trigonal ScGaS3 (P3m1, No. 156), two-dimensional structure, 1-layer-thick film
functional: DFT-HSE06
calculated band-gap energy: 2.01 eV